Simulation summary

r2SCAN gives amorphous 69.5ZrO$_2$-15.8SiO$_2$-5.3Al$_2$O$_3$-9.5TiO$_2$ (mol%) (remark: a learned potential made the glass) a low-frequency dielectric constant of 17.5. HSE06 gives amorphous 70SiO$_2$-30MgO (mol%) (remark: a learned potential made the glass) a theoretical bandgap with tail states of 5.50 eV. a learned potential predicts that amorphous Si42Al35Mg23 oxide has a mass per unit volume of 2.575 g/cc, an atomic density of 76.86 atoms/nm³ and an average cation coordination number of 4.266. r2SCAN+rVV10 gives amorphous Zr49Hf43Ge8 oxide (remark: a learned potential made the glass) a density (d) of 7.157 g/cc, an E of 141 GPa, an average cation coordination number of 6.36, a bond length averaged over all bonds of 2.104 Å and a formation energy E$_f$ of -3.53 eV per atom. r2SCAN gives amorphous 57.8HfO$_2$-31.1SiO$_2$-11.1Ta$_2$O$_5$ (mol%) (remark: a learned potential made the glass) a low-frequency dielectric constant of 12.3. r2SCAN predicts that amorphous 88.7HfO$_2$-8.2SiO$_2$-3.1Lu$_2$O$_3$ (mol%) (remark: a learned potential made the glass) has a low-frequency dielectric constant of 17.8. r2SCAN+rVV10 predicts that amorphous Ge53La26Ti21 oxide (remark: a learned potential made the glass) has a density (d) of 4.782 g/cc, an E of 79.9 GPa, an average cation coordination number of 5.33, a bond length averaged over all bonds of 2.085 Å and a formation energy E$_f$ of -2.59 eV per atom. r2SCAN with HSE06's shift gives amorphous Hf$_{0.72}$Si$_{0.28}$O$_{1.714}$N$_{0.19}$ (remark: a learned potential made the glass) a theoretical Tauc gap energy E$_T$ of 4.66 eV and a n at 633 nm of 2.009. r2SCAN with HSE06's shift predicts that amorphous Al$_{0.63}$Si$_{0.37}$O$_{0.988}$N$_{0.465}$ (remark: a learned potential made the glass) has a theoretical Tauc gap energy E$_T$ of 5.07 eV and a n at 633 nm of 1.765. r2SCAN+rVV10 gives amorphous 71.2SiO$_2$-22.7Al$_2$O$_3$-6.1ZrO$_2$ (mol%) (remark: a learned potential made the glass) a density (d) of 2.667 g/cc, an E of 86.2 GPa, an average cation coordination number of 4.19, a bond length averaged over all bonds of 1.716 Å and a formation energy E$_f$ of -3.05 eV per atom. r2SCAN+rVV10 predicts that amorphous 34.2In$_2$O$_3$-47SnO$_2$-18.8SiO$_2$ (mol%) (remark: a learned potential made the glass) has a density (d) of 6.171 g/cc, an E of 106 GPa, an average cation coordination number of 5.46, a bond length averaged over all bonds of 2.067 Å and a formation energy E$_f$ of -1.94 eV per atom. r2SCAN+rVV10 predicts that amorphous B$_{37}$N$_{28}$H$_{27}$Si$_8$ (1.893 g/cc) (remark: a learned potential made the glass) has an E of 106 GPa, a bond length averaged over all bonds of 1.607 Å, a formation energy E$_f$ of -0.558 eV per atom and a p of 1.8 GPa. r2SCAN+rVV10 gives amorphous C68H16Si16 at 2.042 g/cm³ (remark: a learned potential made the glass) an E of 151 GPa, a mean coordination of 3.34, a bond length averaged over all bonds of 1.660 Å, a formation energy E$_f$ of 0.403 eV per atom and a p of -1.4 GPa. r2SCAN with HSE06's shift gives amorphous Si72N16H12 at 2.440 g/cm³ (remark: a learned potential made the glass; this method failed a lab check: refractive index) a n at 633 nm of 3.643. r2SCAN with HSE06's shift predicts that amorphous Ga$_{30}$Ge$_{28}$Se$_{42}$ (remark: a learned potential made the glass) has a n at 1550 nm of 3.333. r2SCAN with HSE06's shift gives amorphous 41.6Al$_2$O$_3$-40MgO-18.4B$_2$O$_3$ (mol%) (remark: a learned potential made the glass) a theoretical Tauc gap energy E$_T$ of 5.69 eV and a n at 633 nm of 1.621.